First-principles data

When a (11$\bar{2}$0)-oriented ordered Rb$_{0.8}$K$_{0.2}$H surface (R$\bar{3}$m, rhombohedral) (t$_{film}$ = 6.2 Å) is calculated with HISS (remark: doubtful: it includes the strain energy of another functional's geometry), the surface energy is 0.3 J/m2.

We ran r2SCAN on V2MoSi (Ama2) and found that its lattice constant a is 4.725 Å, its lattice constant b is 6.720 Å, its lattice constant c is 6.726 Å, its density is 7.026 g/cm³, its mean distance to the nearest neighbour is 2.429 Å and its shortest distance between two atoms is 2.362 Å.

We ran AM05 on a (101)-oriented W$_2$Co surface (I4/mcm, tetragonal) (t$_{film}$ = 3.7 Å) and found that its work function is 4.1 eV.

We ran r2SCAN on Mg$_3$Cd$_3$S$_4$Te$_2$ (Cm, monoclinic) and found that its calculated widest gap near the Fermi level is 1.300 eV and its calculated gap between filled and empty levels is 1.300 eV.

When Co$_2$FeNi$_6$ (P$\bar{1}$, triclinic) is calculated with MACE-MPA-0 (machine-learned potential), the volume is 11 Å³/atom.

When a (11$\bar{2}$0)-oriented hexagonal nickel nitride surface (t$_{film}$ = 11.4 Å) is calculated with PBEsol, the work function is 4.6 eV.

When FrNa$_2$Bi (Pmmn, orthorhombic) is calculated with HSE06 (remark: doubtful: the gap is so narrow that the bands may be crossed or inverted), the calculated band gap is 0.1 eV.

When the (001) surface of Ba2SrS3 (Immm) (13.2 Å film) is calculated with HSE06, the ionization energy is 4.3 eV.

We ran r2SCAN on a (11$\bar{2}$0)-oriented RhCo$_2$Al$_4$ surface (R$\bar{3}$m, rhombohedral) (t$_{film}$ = 10.2 Å) and found that its surface energy is 2.0 J/m2.

We ran HSE06 on Si$_{As}$ in Al$_3$P$_2$As (P3m1, trigonal) (1 in every 4 substituted) (remark: doubtful: a missing or small moment may come from starting with too little spin, or none) and found that its net spin moment of the cell is 0.000 μB and its largest spin moment on one atom is 0.000 μB.

We ran PBEsol on V$_{Rb}^{0}$ in Rb$_2$AsOF$_5$ (I4mm, tetragonal) (periodic cell with 36 atoms) and found that its calculated widest gap near the Fermi level is 3.632 eV and its calculated gap between filled and empty levels is 0.000 eV.

When Nb$_2$W$_2$S$_5$Te$_3$ (P3m1, trigonal) is calculated with r2SCAN+D3(BJ), the density of states within about 0.4 eV of the Fermi level is 0.455 states/eV per atom.